Q: What does r2SCAN+SOC give for electrons in Au2BaGeSeS3 (space group P1) (remark: The undoped crystal's own electrons and holes change the coefficient by 10 μV/K or more up to 10¹⁸ per cm³ at 900 K, and the second set's often at heavier doping and lower temperature too. Those values hang on the gap, and on giving electrons and holes the same relaxation time. r2SCAN usually makes a gap too narrow. HSE06 gives these bands a gap of 1.44 eV)?
A: The thermopower S with 1e+18 carriers/cm³ at 600 K is -503 μV K⁻¹, the thermopower S with 1e+19 carriers/cm³ at 600 K is -311 μV K⁻¹, the thermopower S with 1e+20 carriers/cm³ at 600 K is -148 μV K⁻¹ and the thermopower S with 1e+21 carriers/cm³ at 600 K is -58 μV K⁻¹.

Q: What does HSE06 give for BaLaInS4 (space group P21/m)?
A: The high-frequency dielectric constant is 5.12, the refractive index (RI) is 2.26, the refractive index anisotropy (Δn) is 0.089, the electronic zero-frequency reflectivity R(0) is 0.150 and the high-frequency polarizability α∞ is 26.5 Å³ per formula unit.

Task: estimate the r2SCAN+U result for Sm2CoS2O14Te2 (space group P-1).
Answer: RMS atomic displacement (O, a axis, 298 K) 0.121 Å, rms displacement of O along the b axis at 298 K 0.118 Å and O c-axis RMS displacement at 298 K 0.111 Å

Task: estimate the r2SCAN result for CaBaSi (space group Pnma) (calculated at 600 K).
Answer: κL along a 0.91 W/m-K, b-direction phonon thermal conductivity kph 1.1 W/m-K and lattice thermal conductivity κl in the c direction 0.98 W/m-K